Calculated properties

Crystal, Space group, Case, Theory, Remark, Result, measured
NbZr3Ti2N6, P-3m1, -, PBEsol, -, average DOS within approximately ±0.4 eV of the Fermi level 0.384 states/eV per atom; shear modulus (VRH average) 169.2 GPa; Hill Young's modulus EH 423.4 GPa; C11 491.3 GPa; C12 149.2 GPa; C13 201.9 GPa, -
CrFe₂ScN, P4/mmm, -, optB88-vdW, -, average DOS within approximately ±0.4 eV of the Fermi level 0.937 states/eV per atom; spin polarization near EF -7.81 %; largest atomic spin magnetic moment 1.347 μB, -
BaSr₂CaSe₄, Cmmm, "(010) biaxial strain, ε = -0.75%", PBEsol, -, V/N 29.5 Å3/atom, -
Li2ClI, I-42d, +1.5% biaxial strain in the (001) plane, GW (G0W0 from r2SCAN), -, theoretical direct band gap 6.947 eV, -
tristrontium diarsenide (Sr₃As₂), P-3m1, -, vdW-DF3-opt2, -, Debye temperature from elastic constants 207.3 K, -
Mg2SiO4, Fd-3m, -, DD-r2SCANH, -, theoretical VBM–CBM gap 9.06 eV, "Mg2SiO4 (forsterite, olivine, Pnma): band gap 8.8 eV (approximate)"
RbLi2YCl6, R-3, at 4 GPa, SG4, without LO-TO splitting, highest optical phonon frequency at Γ 366 cm⁻¹, -
TiWCN, Amm2, -, HSE06, -, average DOS within approximately ±0.2 eV of the Fermi level 0.133 states/eV per atom; spin polarization near EF -30.99 %; largest atomic spin magnetic moment 0.511 μB, -
Hg4ZnS4Te, Imm2, -, Stillinger-Weber (force field), without LO-TO splitting, highest optical phonon frequency at Γ 424 cm⁻¹, -
MoIr₇, Fm-3m, -, HSE06, without LO-TO splitting, highest optical phonon frequency at Γ 196 cm⁻¹, -
AgSbS, Pnma, -, SCAN+rVV10, doubtful: it includes the strain energy of another functional's geometry, E_form -0.11 eV per atom, -
Ag₂MnSbS₄, I-42m, -, HSE06, -, magnetization M 0.50 μB per atom, -